With r2SCAN with HSE06 band edges, we obtain for Dy on Cd's site in MgCdSi2P4 (space group I-4) a unpaired electrons outside 4f shells (charge +1) of 0.00 and a unpaired electrons outside 4f shells (charge 0) of 1.

With r2SCAN with HSE06 band edges, we obtain for a lanthanum antisite on the thulium site in orthorhombic perovskite LaTmO3 (remark: further charges may be stable) a unpaired electrons outside 4f shells (charge 0) of 0.00, a unpaired electrons outside 4f shells (charge -1) of 1 and a unpaired electrons outside 4f shells (charge -3) of 1.

With r2SCAN with HSE06 band edges, we obtain for erbium substituting for calcium in fluoroperovskite CsCaF3 (remark: further charges may be stable) a unpaired electrons outside 4f shells (charge +1) of 0.00 and a unpaired electrons outside 4f shells (charge 0) of 1.

With r2SCAN+rVV10 with HSE06 band edges, we obtain for samarium substituting for copper in sulvanite-type Cu3VTe4 a unpaired electrons outside 4f shells (charge +2) of 0.00, a unpaired electrons outside 4f shells (charge +1) of 1, a unpaired electrons outside 4f shells (charge 0) of 2 and a unpaired electrons outside 4f shells (charge -1) of 3.